Calculated properties

Compound	Symmetry	System	Functional	Remark	Result
rearranged form of bare β-Ga2O3(010), after adsorbing 0.7 HF per nm²	-	reaction HF(g) → HF(surface, split or whole), 1.37 nm² cell	r2SCAN+rVV10	not checked against measurements; a rebuilt layer, which a real surface needn't reach	mean reaction energy between zero coverage and this coverage -2.55 eV
an isolated pair of neutral Pd and Ta atoms	-	lowest electronic state found, head-on collision, by centre-of-mass energy	scalar-relativistic CCSD(T)	not checked against measurements; lacks spin-orbit coupling, which matters here	closest-approach distance at 1 eV 1.800 Å; closest-approach distance at 3 eV 1.728 Å; closest-approach distance at 10 eV 1.587 Å; closest-approach distance at 30 eV 1.405 Å; closest-approach distance at 100 eV 1.169 Å
rhodium metal	Fm3̄m	freestanding 0.66-nm-thick (111)-oriented thin film, 3 atomic layers thick, top surface covered by an ordered chlorine overlayer at 8 atoms nm⁻², T = 300 K, current ∥ [12̄1]	PBEsol on rescaled r2SCAN geometries	not checked against measurements; the adsorbed atoms are so close that they probably repel and overlap	ballistic conductance per width G/W at -0.2 eV relative to the Fermi level 15.0 G₀/nm; ballistic conductance per width G/W at -0.1 eV relative to the Fermi level 14.9 G₀/nm; ballistic conductance per width G/W at +0.1 eV relative to the Fermi level 13.4 G₀/nm; ballistic conductance per width G/W at +0.2 eV relative to the Fermi level 13.6 G₀/nm
the gas-phase dissociative electron attachment e⁻ + InCl2(NH2) → InCl2 + NH2⁻	-	-	B2GP-PLYP-D3(BJ)//ωB97X-D3(BJ)	not checked against measurements	thermochemical threshold at 0 K 2.23 eV
Si(110) with one H on every top Si atom after H→F exchange of 2.4 per nm²	-	removal of one surface atom as SiF(g), 1.25 nm² surface cell	HSE06//r2SCAN+rVV10	not checked against measurements; an upper bound	energy cost of removal at the easiest site found, with any ligands abstracted from the surface 5.48 eV
amorphous Ta₃N₅ with one added Ru atom	-	q = 0, average of the lowest-energy sites of the cells	DFT (r2SCAN)	not checked against measurements; a learned potential made the glass; charge or spin leaves the guest in some cells; the glass settled further in some cells	solution energy referenced to bulk Ru 0.59 eV; incorporation energy relative to an isolated Ru atom -5.68 eV
alpha-quartz silica	P3₂21	N replacing O complexed with Ga replacing Si (NO–GaSi), charge +1, spin 1/2, about C1 symmetry, nucleus: O with 1 Si at 1.60 Å and 1 Ga at 1.77 Å, 2.67 Å from the atom with the most spin	hybrid DFT (HSE06)	-	spin-up minus spin-down p occupation in the atom's PAW sphere 0.008 electrons
isolated Mn⁰–Hf⁰ atom pair	-	lowest state found, classical two-body scattering using the repulsive portion of V(R), COM collision energy	scalar-relativistic r2SCAN	not checked against measurements	momentum transfer cross-section σmt at a collision energy of 100 eV 3.78 Å²; momentum transfer cross-section σmt at a collision energy of 300 eV 2.52 Å²; momentum transfer cross-section σmt at a collision energy of 1000 eV 1.49 Å²; momentum transfer cross-section σmt at a collision energy of 3000 eV 0.822 Å²
hydroxylated α-Al₂O₃(0001) (15.3 bridging OH/nm²)	-	C atom (in C2H5S; bonded to 2 H, C and S) of the adsorbed product of the step OH* + EtSH → SEt* + H2O, coverage = 0.73/nm2	PBEsol ΔSCF on r2SCAN+rVV10 geometries	its lab check passed, but had no case like this; the product may have lower forms	C 1s XPS peak position on a binding-energy scale zeroed at the adsorbate-free surface's vacuum level and calibrated with one measured line 289.22 eV
O vacancy with one H inside, in amorphous InZnO (cation ratio In:Zn = 1:1)	-	q = -1, d(H–Zn) = 1.59 Å, 1.78 Å, d_min(H···O) = 2.58 Å	DFT (r2SCAN)	a learned potential made the glass; this method's wavenumbers just missed their lab check	highest harmonic wavenumber of H 1649 cm^-1; Bader charge on H -0.44 e
monoclinic zirconium dioxide	P2₁/c	N replacing O (NO), charge 0, spin 1/2, on the O site with 3 Zr at a mean 2.09 Å, about C1 symmetry, nucleus: O with 3 Zr at 2.05 to 2.16 Å, 2.83 Å from the atom with the most spin	hybrid DFT (HSE06)	this charge is never the stable one	¹⁷O principal hyperfine coupling constant (smallest in magnitude) -2.98 MHz; ¹⁷O A-tensor eigenvalue of intermediate magnitude -3.27 MHz; largest-magnitude principal value of the ¹⁷O hyperfine tensor -18.1 MHz; core correction A1c to the ¹⁷O Fermi-contact hyperfine coupling 4.04 MHz
β-Si₃N₄(0001) with 6.0 × 10¹⁴ cm⁻² OH and 6.0 × 10¹⁴ cm⁻² NH	-	reaction O-H* + hexyne → O-(hexyne·H)* (hexyne = 3-hexyne), 1.50 nm² supercell, gas pressure 10 Pa	transition-state theory on optB88-vdW//r2SCAN+rVV10	r2SCAN+rVV10 missed its lab check on sticking probabilities; the slab has a lower form	lg(r_net / s⁻¹) per site, competing pathways excluded, T = 150 °C -11.5; lg(r_net / s⁻¹) per site, competing pathways excluded, T = 250 °C -9.3; lg(r_net / s⁻¹) per site, competing pathways excluded, T = 350 °C -7.8; lg(r_net / s⁻¹) per site, competing pathways excluded, T = 450 °C -6.7
amorphous In-Ga-Zn oxide (In:Ga:Zn = 2:1:1)	-	O atom (bonded to 2 In, 1 Ga and 1 Zn at 1.90 to 2.40 Å), defect-free, quenched sample 7	r2SCAN with semicore states	such values missed their lab check; a learned potential made the glass	nuclear quadrupole coupling constant C_Q of ¹⁷O 2.88 MHz
*SiBr₂I → *SiBr₂ + *I on Mo₃Si(110) (Si-terminated)	-	-	rev-vdW-DF2	-	Si-I separation at the saddle point for the dissociating bond 3.26 Å; magnitude of the imaginary vibrational wavenumber at the saddle point, slab kept rigid 62 cm^-1; q_Bader(ads) at the TS -0.49 e; zero-point energy contribution to the forward activation barrier -0.01 eV
an isolated pair of neutral C and Sr atoms	-	lowest electronic state found, relative to the separate atoms	scalar-relativistic CCSD(T)	not checked against measurements	interaction energy ΔE_int at 0.9 Å 69.25 eV; interaction energy ΔE_int at 1 Å 41.93 eV; interaction energy ΔE_int at 1.1 Å 25.58 eV; interaction energy ΔE_int at 1.2 Å 15.84 eV; interaction energy ΔE_int at 1.3 Å 9.958 eV; interaction energy ΔE_int at 1.4 Å 6.273 eV
single Ir atom on S-deficient freestanding monolayer 1T-SnS₂, one S atom removed from the top surface	-	-	HSE06+rVV10 on r2SCAN+rVV10 geometries	the same calculation in r2SCAN+rVV10 missed its lab check	binding energy at the most stable site, relative to the free atom (positive = bound) 7.31 eV; energy at the penetration transition state, referenced to the free atom -4.25 eV; ΔE at the most stable site, relative to an adatom on the defect-free sheet -1.94 eV; transition-state energy for passing through the sheet, relative to an adatom on the pristine sheet 1.13 eV
solid La(C13H23)3 (C13H23 has SMILES C=C(C=C([CH2-])C(C)(C)C)C(C)(C)C)	-	P1̄ molecular crystal with 2 formula units in the primitive unit cell	r2SCAN-D4//rev-vdW-DF2	the same calculation in rev-vdW-DF2 missed its lab check on differences between like compounds	magnitude of the static lattice energy (vibrations neglected) 145.1 kJ mol⁻¹; sublimation enthalpy at 298 K, estimated as the static lattice energy magnitude minus 2RT 140.2 kJ mol⁻¹; D4 dispersion correction to the static sublimation energy 111.5 kJ mol⁻¹
scandium-doped AlN, rocksalt phase, doping level 50% of cation sites	-	zero pressure, one Al₂₄Sc₂₄N₄₈ SQS	HSE06 on r2SCAN+rVV10 geometries	not checked against measurements	VBO vs. wurtzite phase, anion-site alignment 0.76 eV; shift of the conduction band minimum from its wurtzite-phase value, referenced to the anions -0.84 eV
gaseous Mo(CO)2(CNMe)	-	name: dicarbonyl(methyl isocyanide)molybdenum	binary-encounter-Bethe (BEB) theory on Hartree-Fock orbitals with an ωB97M-V threshold	not checked against measurements; Hartree-Fock's electronic state may differ from DFT's	total electron ionization (EI) cross-section maximum 18.6 Å²; peak position of the electron-impact ionization cross section 77 eV
bare Cu(111) surface	-	HfCl4 adsorbed on a full inhibitor layer of pivalic acid (bound by tBuCOOH → C5H9O2* + ½ H2; 3.4 per nm²), less one molecule per cell,, 1.48 nm² supercell	r2SCAN+rVV10	not checked against measurements; the inhibitors move aside, over an unknown barrier	non-dissociative adsorption energy (negative if bound) -2.33 eV
wurtzite ZnO with Mg on 16.7% of the cation sites	-	(0001) film at -1% biaxial strain, one quasi-random Zn40Mg8O48 cell, uniform polarization reversal through the layered hexagonal structure	DFT (r2SCAN)	-	switched charge density along c divided by two (Ps) 88.0 μC cm⁻²
reaction chd* → cyclo[CH2CHCHCHCHCH]* + H* on Al-terminated γ-TiAl(110)	-	chd: 1,3-cyclohexadiene	rev-vdW-DF2	this method missed its lab check	activation energy from the adsorbed reactant 0.78 eV; transition-state level on the energy profile, with the gas-phase reactant as zero 0.13 eV
pristine Mo(110)	-	Si atom (bonded to 4 Mo of the surface) of reacted SiCl2 (split into Si (on Mo) and 2 × Cl (on Mo)), coverage = 0.89/nm2	r2SCAN ΔSCF on r2SCAN+rVV10 geometries	its lab check passed, but had no case like this; other products may be lower	Fermi-referenced Si 2p3/2 XPS binding energy calibrated to a single measured peak 98.08 eV
HCl on Ru(0001) with every fcc hollow filled by H	-	not dissociated, surface concentration 0.99E14 cm-2	r2SCAN+rVV10	-	Bader net charge on the adsorbed molecule or its fragments -0.03 e; work function shift upon adsorption 0.42 eV